First-principles data

| crystal | case | functional | shortest Al–Cu bond length between adsorbate and surface [Å] | maximum Al–C bond distance in the adsorbate [Å] | longest intra-adsorbate C-C bond length [Å] | Al–N bond distance in the adsorbate [Å] | maximum C–N bond distance in the adsorbate [Å] |
|---|---|---|---|---|---|---|---|
| Al(iPr-amd)(CH3) adsorbed on Cu(111) | iPr-amd: N,N'-diisopropylacetamidinate | rev-vdW-DF2 | 2.60 | 2.37 | 1.53 | 1.95 | 1.46 |